Simulation summary

AlPO4 [I-4] (+2.4% uniaxial strain along [110]) was studied in MACE-MPA-0 (machine-learned potential) (remark: without LO-TO splitting), where its top optical phonon equals 1091 cm-1.